DFT results

crystal, case, functional, remark, r(Si_attacked–H_leaving) [Å], distance between the attacked Si and the O of the molecule [Å], distance between the O of the molecule and the transferred H [Å], interatomic distance from the departing H to the transferring H [Å]
amorphous hydrogenated silicon carbide (a-SiC:H) containing 42 at.% hydrogen (Si40C44H60 model), "reaction Si-H + CH3OH → Si-OCH3 + H2 of one molecule with one Si-H bond, at one 1.48 Å bond picked as typical, with the attacked Si bonded to 1 H and 3 C, and the leaving H to 1 Si, with the molecule beside it, before it reacts", r²SCAN+rVV10, the glass is a bond-switching model, 1.47, 3.04, 0.97, 2.75